Simulation summary

formula; space group; method; ⟨dNN⟩ (La site, 16-fold coordination) [Å]
La2Zn3Al; Cm; r2SCAN meta-GGA; 3.441